Calculated properties

Calculations on 3R-WS2 (R3m, No. 160) with r²SCAN (remark: doubtful: it includes the strain energy of another functional's geometry) yield a heat of formation of -0.93 eV atom⁻¹. Experiment gives WS2 (hexagonal, P63/mmc) a formation enthalpy of -259.4 kJ/mol, or -0.8962 eV/atom (298 K).
With MACE-MPA-0 (machine-learned potential), we obtain for CaHBr (P4/nmm) (remark: doubtful: it includes the strain energy of another functional's geometry) a heat of formation of -1.45 eV atom⁻¹.
Calculations on triclinic ordered HfSnS2.5SeTe0.5 (P1, No. 1) with GGA-PBE yield a heat of formation of -0.82 eV atom⁻¹.
Calculations on trigonal PdNi2 intermetallic (P-3m1, No. 164) with revPBE (remark: doubtful: it includes the strain energy of another functional's geometry) yield a heat of formation of 0.06 eV atom⁻¹.
Calculations on orthorhombic ordered Ba1.5Ca1.5Hg2 (Amm2, No. 38) with GGA-PBE (remark: doubtful: it relaxed to a cell whose proportions differ from the given one's by over 8%) yield a heat of formation of -0.54 eV atom⁻¹.
With PET-MAD-S 1.6 (machine-learned potential), we obtain for CdHgMgZnSe4 (Aem2) a heat of formation of -0.83 eV atom⁻¹.
With DFT-LDA, we obtain for SbAsO4 (P21/m) (remark: doubtful: it includes the strain energy of another functional's geometry) a heat of formation of -1.46 eV atom⁻¹.
With GGA-PBE, we obtain for an atomically thin sheet of In2Al4Te3Se3 (remark: doubtful: it includes the strain energy of another functional's geometry) a heat of formation of -0.49 eV atom⁻¹.
Calculations on TiZr2SnS8 (C2/m) with optB86b-vdW yield a heat of formation of -1.31 eV atom⁻¹.
With PET-MAD-S 1.6 (machine-learned potential), we obtain for monoclinic PbK2SiTe4 (C2/m, No. 12) a heat of formation of -0.55 eV atom⁻¹.
Calculations on tetragonal cobalt nickel ruthenium silicide CoNi2RuSi8 (P4/mmm, No. 123) with GGA-PBEsol (remark: doubtful: it includes the strain energy of another functional's geometry) yield a heat of formation of -0.46 eV atom⁻¹.
With GGA-PBEsol, we obtain for Cd2HgSe2S (P3m1) a heat of formation of -0.46 eV atom⁻¹.
With PBE+D3(BJ), we obtain for trigonal ordered TiSTe0.75Se0.25 (P3m1, No. 156) a heat of formation of -1.14 eV atom⁻¹.
Calculations on monoclinic ordered Ga0.5Al0.5As0.25Sb0.75 (Pm, No. 6) with r²SCAN yield a heat of formation of -0.29 eV atom⁻¹.
With DFT-LDA, we obtain for trigonal Ge3C (P3m1, No. 156) (remark: doubtful: it includes the strain energy of another functional's geometry) a heat of formation of 0.63 eV atom⁻¹.
With DFT-LDA, we obtain for monoclinic Fe3Ni2 intermetallic (C2/m, No. 12) (remark: doubtful: it includes the strain energy of another functional's geometry) a heat of formation of 0.04 eV atom⁻¹.
Calculations on SbGaSe2Te (C2/m) with PET-OMat-S (machine-learned potential) (remark: doubtful: it includes the strain energy of another functional's geometry) yield a heat of formation of -0.21 eV atom⁻¹.
With SCAN, we obtain for an atomically thin sheet of rhombohedral BiSnSbTe4 (R3m, No. 160) (1L) (remark: doubtful: it includes the strain energy of another functional's geometry) a heat of formation of -0.13 eV atom⁻¹.
With GGA-PBEsol, we obtain for monoclinic ordered Sc0.4In0.4Al0.2N (C2/m, No. 12) a heat of formation of -0.97 eV atom⁻¹.
Calculations on SnGe3Si4C8 (R3m) with AM05 (remark: doubtful: it includes the strain energy of another functional's geometry) yield a heat of formation of 0.17 eV atom⁻¹.
With TPSS, we obtain for monoclinic YNaSeS (Cm, No. 8) (remark: doubtful: it includes the strain energy of another functional's geometry) a heat of formation of -1.89 eV atom⁻¹.
Calculations on Cs4NaAgTa2S8 (F222) with MACE-MPA-0 (machine-learned potential) yield a heat of formation of -1.17 eV atom⁻¹.
With rVV10, we obtain for MgGe5O6 (Pmm2) a heat of formation of -1.43 eV atom⁻¹.
Calculations on HfTa2C3 (P-3m1) with PET-MAD-S 1.6 (machine-learned potential) yield a heat of formation of -0.89 eV atom⁻¹.